Calculated properties

Crystal  Space group  Method  Remark  net magnetic moment μ [Bohr magnetons per atom]
tetragonal gadolinium zirconium antimonide (GdZrSb)  I4/mmm, no. 139  r2SCAN  the magnetic order is undecided  0.0
orthorhombic GeScSe<sub>3</sub>  Cmc2<sub>1</sub>, no. 36  r2SCAN+D4  -  0.0